Simulation summary

Compound & Symmetry & Functional & Wavenumber of the highest-lying longitudinal polar phonon [1/cm] \\
\hline
β-mercury tetraborate & - & r²SCAN & 1310 \\
Ba2CdB6O12 & R-3 & r²SCAN & 1520 \\
Cl1 Hg2 P3 & No. 15 & r²SCAN & 441 \\
Bi1 Ga1 Ni2 Zr2 & No. 122 & r²SCAN & 261 \\
Al1 Fe1 O4 Zn1 & No. 74 & r2SCAN+U and HSE06 & 738 \\
ordered BaGe0.5Si1.5O5 & No. 4 & r²SCAN & 1144 \\
wurtz-stannite Cu2FeSiS4 & - & r2SCAN and HSE06 & 530 \\
Co3Al2Si3O12 garnet & - & r2SCAN+U and HSE06 & 1036 \\
LiNd2IrO6 & P21/c & r2SCAN and HSE06 & 703 \\
half-Heusler NbIrGe & No. 216 & r²SCAN & 265 \\
NaCaSiO3(OH) & P21 & r²SCAN & 2647 \\
Al1 In1 Se3 & No. 36 & r2SCAN and r2SCAN+rVV10 & 420 \\
CsAgBr2 & Cmcm & r2SCAN and r2SCAN+rVV10 & 159 \\
CoSO4 (cobalt sulphate) & No. 63 & r2SCAN+U and HSE06 & 1254 \\
ordered Mg0.5Hg0.25Zn0.25Se & No. 121 & r2SCAN and r2SCAN+rVV10 & 330 \\
BaSc2Te4 & Pnma & r2SCAN and r2SCAN+rVV10 & 250 \\
Bi1 K2 Mo1 O8 P1 & No. 73 & r²SCAN & 1105 \\
cubic cesium cadmium trichloride & No. 221 & r2SCAN and r2SCAN+rVV10 & 280 \\
Ag2 Se4 Si1 Sr1 & No. 23 & r2SCAN and r2SCAN+rVV10 & 428 \\
N3 W1 Y1 & No. 11 & r²SCAN & 964 \\
Ba1 O9 Si3 Sn1 & No. 188 & r²SCAN & 1106 \\
AlH3 (aluminium hydride) & No. 63 & r²SCAN & 1994 \\
Ge1 In1 S4 Y1 & No. 4 & r2SCAN and r2SCAN+rVV10 & 425 \\
Sr2Bi2O7 & Imma & r²SCAN & 645 \\